Pu2Pd2In (P4/mbm) | DFT (r2SCAN) (remark: not the ground state) | net magnetization 2.2 μ_B/atom